crystal  space group  theory  remark  formation energy from the elements [eV atom⁻¹]
Al2SeS  R3m  PBEsol+D3  -  -0.78
ordered Cs2Na0.5Li0.5GaCl6  #160  MACE-MPA-0 (machine-learned potential)  -  -1.75
BeZn5O6  P31m  MACE-MPA-0 (machine-learned potential)  -  -1.76
Ni2Ga3  #164  PBEsol  doubtful: it includes the strain energy of another functional's geometry  -0.45